Calculations on antifluorite potassium telluride with LDA yield a calculated bandgap energy of 2.20 eV.
Calculations on NbW2MoSe8 (Pmm2) (-3.6% [001] uniaxial strain) with rev-vdW-DF2 yield a calculated bandgap energy of 0.00 eV.
Calculations on MnNiAs2 (P-3m1) (-3.6% biaxial (0001) strain at constant perpendicular cell length) with optB88-vdW (remark: not the ground state) yield a calculated bandgap energy of 0.00 eV.
With GW (G0W0 from PBE), we obtain for zinc-blende Si0.5Ge0.5 a calculated bandgap energy of 1.05 eV. Measurements on Si0.5Ge0.5 (alloy, amorphous) find an optical gap of 1.43 eV (film, hydrogenated a-Si,Ge:H, about 50 at.% Ge, magnetron sputtered, Tauc plot).
With HSE06@PBE, we obtain for R-niobium(V) oxide (C2/m) a calculated bandgap energy of 4.08 eV. When Nb2O5 (phase not stated) is measured, the band gap is 3.4 eV (n-type).
Calculations on MgZnW2O8 (P2) (biaxially strained by +1% in the (001) plane) with PBE0@PBE yield a calculated bandgap energy of 5.54 eV.
Calculations on SnGe2SiO8 (C2/m) with LDA yield a calculated bandgap energy of 1.88 eV.
With PBEsol, we obtain for Na2AgInF6 (Fm-3m) a calculated bandgap energy of 0.80 eV.